Simulation summary

crystal, space group, theory, contact contribution to the magnetic hyperfine field at the Fe site [T]
K2FeO4, Pnma, "r2SCAN, contact part", 7.0